First-principles data

At the r²SCAN+rVV10 level, orthorhombic Y3SbS (space group Pnma, No. 62) shows an yttrium 4d density of states at the Fermi energy per eV per yttrium atom of 0.55, an antimony 5s density of states at the Fermi energy per eV per antimony atom of 0.014, an antimony 5p density of states at the Fermi energy per eV per antimony atom of 0.049 and a sulfur 3p density of states at the Fermi energy per eV per sulfur atom of 0.051.
At the DFT-r2SCAN level, Mg6Pt5Ag (space group P2/m) shows a platinum 5d density of states at the Fermi energy per eV per platinum atom of 0.12 and a silver 4d density of states at the Fermi energy per eV per silver atom of 0.036.